rearranged form of bare monoclinic HfO2(001), then modified (added HCl: 11.4 per nm²), recoil ejection of H2O from the surface, one run with H2O recoiling as a unit at an initial 1.796 eV along the outward normal, bound to the surface by 1 O–Hf bond, its O starting 2.31 Å below the uppermost atom, 1.06 nm² supercell at 0 K by r2SCAN molecular dynamics (remark: may be off, as the trajectory didn't conserve energy well) → restoring force on H2O at 161.8 fs 0.06 eV/Å
amorphous indium gallium zinc oxide with an atomic ratio of In:Ga:Zn = 2:1:1, Ga atom (bonded to 4 O; 3.74 Å from the defect) at an O vacancy holding one H (charge -1; as H on metal; the missing O was bonded to 1 Ga and 2 Zn; nearest metals Zn at 1.6 Å, Ga at 1.6 Å, Zn at 2.6 Å, Zn at 2.7 Å and Zn at 3.4 Å) by LAK on r2SCAN geometries (remark: such values missed their lab check; a learned potential made the glass; it may ionize in a larger cell; metals trap two of the electrons, and in HSE06 such forms are almost never as stable as charge +1) → C_Q (e²qQ/h) of ⁷¹Ga -9.2 MHz
Mg at the Ga site near the GaN(0001) interface with Al2O3 on top, 6.2 Å inside GaN from interface 1, Al2O3/GaN on the (0001) Ga face by HISS (remark: one site in one model; the same calculation in HSE06 missed its lab check) → thermodynamic charge-state transition energy (0/-1) from the valence band top of GaN 0.43 eV
bare monoclinic ZrO2(-111), ordered monolayer of the carboxylic acid C12H25NO2 (R-COOH → RCOO* + H*, R = 11-aminoundecyl, H* on a surface anion) by r2SCAN+rVV10 on rev-vdW-DF2 geometries (remark: not checked against measurements; a small difference, which magnifies errors) → differential reaction energy per molecule from 2.25 to 4.51 molecules/nm² (negative = favorable) -2.7 eV
Si(110):H (one H per top-layer Si), reaction Si-H* + AlMe3 → Si-AlMe2* + CH4 (ligand exchange on a hydrogen-ended surface), in-plane supercell area of 1.25 nm² by transition-state theory on rev-vdW-DF2//r2SCAN+rVV10 (remark: not checked against measurements) → log10(k/s⁻¹) from the adsorbed state at 300 °C 3.6, log10(k/s⁻¹) from the adsorbed state at 400 °C 5.0
rhombohedral Bi2Se3 (R-3m), S on Se's site, on the 3a site with 6 Bi neighbours at a mean 3.07 Å by HSE06 (remark: this method missed its lab check) → only stable charge state 0.00 e
hydroxylated wurtzite ZnO(0001) surface with 5.6 OH per nm² in bridge sites, adsorbed product of the step O-In(NMe2)2* + H2O → O-In(NMe2)(OH)* + HNMe2 (earlier: In(NMe2)3 monomer binds at O-H and loses NMe2 as HNMe2), coverage = 0.92/nm2 by r2SCAN on r2SCAN+rVV10 geometries (remark: the slab has an unscreened polarization field; the product may have lower forms) → change in vacuum level on adsorption (after minus before) 1.45 eV
alpha-cristobalite SiO2 (101) surface, single silanol coverage 4.9 /nm², reaction O-H* + Cu(hfac)2 → O-Cu(hfac)* + Hhfac (first ligand exchange), A = 1.63 nm² per surface cell by ωB97M-V//r2SCAN+rVV10 (remark: r2SCAN+rVV10 missed its lab check on barriers; crowded by its periodic images; the saddle may be that of another motion) → activation barrier from the adsorbed state 0.81 eV, E_TS − E(separated reactants) -0.56 eV, reverse reaction barrier measured from an intermediate 0.10 eV
wurtzite AlN, scandium-yttrium pair (Sc_{Al}–Y_{Al}), charge -1, spin 1/2, about C1 symmetry, nucleus: Al with 4 N at 1.85 to 1.90 Å, 5.4 Å from the atom with the most spin by r2SCAN on HSE06 geometries → ²⁷Al nuclear quadrupole coupling constant (NQCC) -2.65 MHz, N↑ − N↓ in the atom's Voronoi cell 0.004 electrons
amorphous indium gallium zinc oxide with an atomic ratio of In:Ga:Zn = 1:2:1, Ga atom (neighbours O at 1.91, 1.95, 2.00 and 2.06 Å; H at 1.67 Å; nearest metal Zn at 2.90 Å; 1.67 Å from the defect) at an O vacancy holding two H (charge +2; as one H on metal and a hydroxyl; the missing O was bonded to 1 In, 1 Ga and 1 Zn; nearest metals Zn at 1.9 Å, Ga at 2.1 Å, In at 2.9 Å, Ga at 3.3 Å and Ga at 3.3 Å) by LAK ΔSCF on r2SCAN geometries (remark: not checked against measurements; a learned potential made the glass; without the cell's charged background, about 0.2 eV higher per unit of positive charge) → E_B(Ga 2p) − ⟨E_B(Ga 2p, defect-free film)⟩ 0.17 eV
Pca2₁ Hf0.75Zr0.25O2 with 6.25% Mg on cation sites, compensated by vacancies on 3.12% of O sites, no applied stress, one SQS realization with cell contents Hf23Zr7Mg2O62 by r2SCAN (remark: not checked against measurements) → unit-cell dimension a 5.228 Å, b-axis lattice parameter 5.044 Å, c-axis length 5.082 Å
beta-Ga2O3 (C2/m), oxygen-oxygen pair (O_{i}–O_{i}), charge 0, at a 3-fold site of O, C1 but nearly Cs symmetry, local vibrational mode: the highest of 2, mainly a stretch of O-O by PBEsol at r2SCAN's lattice (remark: its lab check passed, but had no case like this) → harmonic wavenumber for a supercell of 80 lattice sites with single-k-point sampling 951 1/cm
gaseous SbO2, name: antimony dioxide by binary-encounter-Bethe (BEB) theory on G0W0 levels//ωB97X-D3(BJ) (remark: not checked against measurements) → total ionisation cross section σ_ion for 100 eV electrons 7.23 Å², total ionisation cross section σ_ion for 200 eV electrons 5.91 Å², total ionisation cross section σ_ion for 500 eV electrons 3.55 Å², total ionisation cross section σ_ion for 1000 eV electrons 2.17 Å²
organosilica glass (SiCOH) with equimolar CH3 and Si (model composition Si22C22O33H66), reaction Si-CH3 + HBr → Si-Br + CH4 of one molecule with one Si-CH3 bond, one site picked for a low-lying TS, d(Si–C) = 1.85 Å, attacked Si bound to 2 O + 2 C, leaving C to 3 H + 1 Si, ∠Si–C–X = 111°, 111°, 113° by r2SCAN+rVV10 (remark: not checked against measurements; the glass is a bond-switching model) → pre-reactive complex energy relative to the separated reactants (free molecule and empty glass) -0.32 eV
vanadium incorporated in place of tin in a single 1T-SnS2 layer in vacuum by rev-vdW-DF2 (remark: such values missed their lab check) → (2+/+) level relative to the valence band maximum -0.58 eV, (2+/+) level's depth below the conduction band minimum 2.07 eV, ε(+2/+1) − E_vac -7.53 eV, (+/0) level relative to the valence band maximum 0.47 eV, (+/0) level's depth below the conduction band minimum 1.02 eV, ε(+1/0) − E_vac -6.48 eV
perovskite CaTiO3 with 4 Na for Ca and 4 Nb for Ti in 8 formula units, one quasi-random cell, stress-free, space group P1 by r2SCAN+rVV10 (remark: not checked against measurements) → average Nb–ligand bond length 1.974 Å, d_min of Nb bonds 1.870 Å, ECN of Nb 5.9, maximum niobium offset with respect to its site in the ideal structure 0.10 Å, maximum oxygen offset with respect to its site in the ideal structure 0.56 Å
Sn monomer at a close-packed step on V(110) by transition-state theory on RPBE with PBEsol's prefactor (remark: the same calculation in r2SCAN+rVV10 missed its lab check on barriers) → rate constant k(25 °C) per path for descent of the step by hopping 0.00094 s⁻¹, rate constant k(100 °C) per path for descent of the step by hopping 1.2 s⁻¹, rate constant k(250 °C) per path for descent of the step by hopping 3900 s⁻¹, rate constant k(400 °C) per path for descent of the step by hopping 360000 s⁻¹
rutile TiO2 (P42/mnm), Pd on Ti's site, charge -1, spin 1/2, about D2h symmetry, nucleus: O with 2 Ti at 1.88 to 1.97 Å and 1 Pd at 2.02 Å, 2.02 Å from the atom with the most spin, mean of 4 alike by PBEsol on HSE06 geometries → ¹⁷O isotropic hyperfine coupling constant -13.4 MHz, ¹⁷O anisotropic HFCC A_aniso (A∥ = A_iso + 2A_aniso) -2.31 MHz, quadrupolar coupling constant χ of oxygen-17 -5.74 MHz, N↑ − N↓ in the atom's Voronoi cell 0.014 electrons
interstitial Cl near the interface of amorphous HfO2 on amorphous InGaZn4O7, 3.2 Å into the amorphous InGaZn4O7 from interface 2, bonded to 3 Hf + 1 In + 1 Zn at charge +3, bonded to 2 Zn at charge -1, Fermi level at the VBM of amorphous InGaZn4O7, against Cl2 molecules by r2SCAN (remark: one site in one model; not converged with the cell's size; not checked against measurements) → ΔE_f, charge state +1 0.79 eV
gas-phase reaction CpTa(CO)4 + N2H4 → Ta(NH2NH)(CO)4 + C5H6 by ωB97X-D3(BJ) → entropy of reaction at 298 K and 1 bar 10.6 J/(mol K), zero-point energy correction to the reaction enthalpy -4.6 kJ/mol
(111) surface of iridium with 25% of its fcc hollows occupied by oxygen in a 2×2 superstructure, C atom (bonded to O and Co, and to Ir of the surface; one of 2 alike) of intact adsorbed CoCp(CO)2, coverage = 0.98/nm2 by r2SCAN ΔSCF on r2SCAN+rVV10 geometries (remark: not checked against measurements; at best metastable, as a reacted form is lower; a bond of the surface opens) → C 1s CLS (ref. C bonded to O and Co in gaseous Co(C5H5)(CO)2, work function of the adsorbate-free surface added) -1.32 eV, initial-state part of the C 1s shift (relative to C bonded to O and Co in gaseous CoCp(CO)2, after adding the adsorbate-free surface's work function) 1.54 eV, final-state (screening) part of the C 1s shift (relative to C bonded to O and Co in gaseous CoCp(CO)2, after adding the adsorbate-free surface's work function) -2.86 eV
cassiterite (SnO2), nitrogen-nitrogen pair (N_{O}–N_{O}), charge +2, spin 1, about C1 symmetry, nucleus: Sn with 5 O at 2.01 to 2.06 Å and 1 N at 2.34 Å, 2.34 Å from the atom with the most spin by HSE06 (remark: the isotropic part lacks core polarization) → smallest-magnitude principal value of the ¹¹⁹Sn hyperfine tensor -203 MHz, intermediate-magnitude principal value of the ¹¹⁹Sn hyperfine tensor -204 MHz, tin-119 hyperfine tensor eigenvalue with the largest absolute value -267 MHz
adsorbate-free Cu (100) facet, surface Cu atom (bonded to H and 8 Cu; level with the adsorbate-free surface's top heavy atom; one of 3 alike) beside reacted GeH4 (split into GeH3 (on Cu) and H (on Cu)), coverage = 0.99/nm2 by r2SCAN+rVV10 (remark: other products may be lower) → d(Cu–H) 1.89 Å, shortest Cu–Cu bond 2.46 Å, longest Cu-Cu bond distance 2.53 Å
diffusion of the interstitial H along the coincidence interface of Al-terminated θ-CuAl2(001) with N-terminated WC-type TaN(0001), 3:15 supercell match, relative rotation 15°, with the strain (0.1% and -3.7%) applied to TaN by r2SCAN (remark: this method missed its lab check; an idealized interface) → defect segregation energy, E_seg, from the CuAl2 bulk to the boundary (negative for attraction) -0.54 eV
the aqueous oxidation of the Ge-Si bond of GeH(SiH3)(OH)-SiH3 (a cluster model of SiGe) by ClO⁻, 3 further explicit waters, etchant at 1 mol/L, multistep oxidation by PBE0-D3(BJ)/SMD//B3LYP-D4 (remark: this method missed its lab check; the change with temperature is unreliable; only the oxidant's O transfer was searched, and its Cl transfer may be much faster; ωB97M-V's barriers for Ge and SiGe are far above those from measured etch rates) → lg(k/s⁻¹) per bond from Eyring theory at 80 °C and c(etchant) = 1 mol/L 5.0
amorphous ZrO2 sandwiched between TiN(001) electrodes with 5.2 additional O atoms/nm², interstitial O (2.3 Å into the electrode from the electrode's outer plane; nearest its centre are O at 0.0 Å, Ti at 2.1 Å and Ti at 2.1 Å) in a stack by PBEsol on r2SCAN geometries (remark: atoms' shifts narrowly missed their lab check; one small model of the interface; includes a wider rearrangement of the stack; atoms move off their sites) → change in N 1s binding energy on introducing the defect (initial-state model, 2-atom average for the lower-valued of 2 kinds of site 3.0 Å from the defect centre) -0.06 eV, defect-induced N 1s XPS binding energy shift in the initial-state approximation, averaged over the 3 atoms forming the higher-valued of 2 sets located 3.0 Å from the center of the defect 0.01 eV
aqueous conversion of [MoO3(HPO4)]²⁻ (tetrahedral, singlet, ligand bound by 1 phosphoryl O, protonated at phosphoryl O) to [MoO3(HPO4)(H2O)]²⁻ (octahedral, singlet, ligand bound by 2 phosphoryl O, protonated at phosphoryl O), balanced by liquid water; ligand, in any protonation state: phosphate by ωB97M-V/SMD//B3LYP-D4 with no outer waters (remark: not checked against measurements) → standard Gibbs energy difference (products − reactants) at 25 °C 17.8 kJ/mol
hexagonal La2O3, hafnium-strontium pair (Hf_{La}–Sr_{La}), minimum-energy configuration at every charge state by HSE06 (remark: the supercell may bias an open shell's anisotropy; unreliable, as a carrier is only weakly bound; not checked against measurements) → (0/-1) charge transition level above the VBM at -1.5% hydrostatic volume change 4.839 eV, (0/-1) charge transition level above the VBM at +1.5% hydrostatic volume change 4.768 eV, (0/-1) charge transition level above the VBM at -2% biaxial strain in the (001) plane 4.876 eV, (0/-1) charge transition level above the VBM at +2% biaxial strain in the (001) plane 4.619 eV, Fermi level above E_V at which the stable charge state changes between 0 and -1, for the lowest-energy defect orientation at -1% strain under uniaxial stress along [100] 4.795 eV, Fermi level above E_V at which the stable charge state changes between 0 and -1, for the lowest-energy defect orientation at +1% strain under uniaxial stress along [100] 4.788 eV
amorphous Ga-Zn oxide (Ga:Zn = 2:1), O atom (of a hydroxyl; neighbours Ga at 1.89 Å (which has 4 O), Zn at 2.07 Å (4 O); H at 0.968 Å; 0.97 Å from the defect) at interstitial H (charge -1; as a hydroxyl; nearest metals Ga at 2.4 Å, Zn at 2.6 Å, Zn at 2.7 Å, Zn at 3.1 Å and Ga at 3.2 Å) by LAK on r2SCAN geometries (remark: such values missed their lab check; a learned potential made the glass; metals trap two of the electrons) → C_Q (e²qQ/h) of ¹⁷O -7.10 MHz, η_Q 0.67
SiHF3* → SiHF2* + F* on the Si-terminated Mo5Si3(110) surface by RPBE//rev-vdW-DF2 → transition-state level on the energy profile, with the gas-phase reactant as zero 1.23 eV
a Ge dangling bond (backed by three Ge) near the interface of GeO2 on Ge(111), 0.8 Å into the Ge from interface 2 by HISS (remark: one site in one model; shallow levels aren't counted) → stable charge state at the Ge VBM 0.00 e, stable charge q with the Fermi energy at the bottom of the Ge conduction band -1 e
product complex of the gas-phase protolysis MnCp2 + PH3 → Mn(PH2)Cp + CpH, sextet by r2SCAN-D4//ωB97X-D3(BJ) (remark: not checked against measurements; a ground state's spin is unsure) → enthalpy minus the summed enthalpies of the isolated reactants, all at 298 K 35.1 kJ/mol